First-principles data

1. Zr5O8 [R-3m]: MACE-MPA-0 (machine-learned potential) (remark: doubtful: it relaxed to a cell whose proportions differ from the given one's by over 8%) compression modulus 115 GPa
2. Cu7Cd [Fm-3m], on the lattice of Cu7In: GFN1-xTB (tight binding) compression modulus 60 GPa
3. Ce2IrRh5B2 [I4/mmm]: MACE-MPA-0 (machine-learned potential) compression modulus 197 GPa
4. Zr2NbMn2 [Immm]: DFT (PBEsol) compression modulus 163 GPa
5. Sb2B2P3As [P3m1]: HSE06 hybrid DFT compression modulus 60 GPa
6. Y4ZrN5 [I4/m]: PET-MAD-S 1.6 (machine-learned potential) compression modulus 161 GPa
7. PbZrO3 (lead zirconate) [R-3]: PET-OMat-S (machine-learned potential) compression modulus 36 GPa [experiment: PbZrO3 (orthorhombic (I), Pbam): bulk modulus 154 GPa (K0' fixed at 4, Birch-Murnaghan fit, X-ray diffraction)]
8. Sr2NbO4 [I4/mmm]: DFT (PBEsol) compression modulus 140 GPa